Simulation summary

reaction MoF* → Mo* + F* on Mo(321) precovered with 5.4 F per nm², cell cross-section 1.11 nm^2
functional: r2SCAN+rVV10//rev-vdW-DF2
remark: the same calculation in rev-vdW-DF2 missed its lab check on clean surfaces' barriers
ΔETS relative to the clean surface (gas-phase reference for both): 1.06 eV